Simulation summary

DFT-PBE run on Ga2AlSbAs2 (I-4m2) finished: formation enthalpy = -0.30 eV per atom
DFT-PBE run on V4Cu2C (Fd-3m) finished: formation enthalpy = -0.11 eV per atom
SevenNet-l3i5 (machine-learned potential) run on Co4InGe (P-6m2) finished: formation enthalpy = 0.09 eV per atom
DFT-PBEsol run on PtPdNi2 (Cm), ferromagnetically ordered finished: formation enthalpy = -0.02 eV per atom
PBE+D3(BJ) run on TiPtS2Se2 (P2/m) finished: formation enthalpy = -0.75 eV per atom
DFT-PBEsol run on Fe6GaAs (P-6m2), spins ferromagnetic (remark: doubtful: it includes the strain energy of another functional's geometry) finished: formation enthalpy = -0.08 eV per atom
DFT-PBEsol run on HfRuN2 (P3m1) (remark: doubtful: the cells may differ in a second way, such as a distortion that only some of them made, so their differences needn't come from the stated change) finished: formation enthalpy = -0.45 eV per atom
PET-MAD-S 1.6 (machine-learned potential) run on Sn2CGe (P3m1) finished: formation enthalpy = 0.63 eV per atom
DFT-PBEsol run on PbMgSSe (Pmm2) finished: formation enthalpy = -0.81 eV per atom
DFT (LDA) run on Na2TaNbO6 (R3) finished: formation enthalpy = -3.07 eV per atom
SevenNet-l3i5 (machine-learned potential) run on BaSrTi2O6 (P4mm) finished: formation enthalpy = -3.12 eV per atom
PET-OMat-S+D3(BJ) (machine-learned potential) run on Sn5S8Se2 (P-3m1) finished: formation enthalpy = -0.50 eV per atom
PBE+U run on Ti3VO6 (Cmmm) finished: formation enthalpy = -3.00 eV per atom
DFT-PBEsol run on In4NPAs2 (I-4) finished: formation enthalpy = -0.10 eV per atom
MACE-MPA-0 (machine-learned potential) run on Zr5CN4 (C2/m) finished: formation enthalpy = -1.61 eV per atom
DFT-PBE run on Pb2TiSnO6 (Pmm2) (remark: doubtful: it includes the strain energy of another functional's geometry) finished: formation enthalpy = -1.81 eV per atom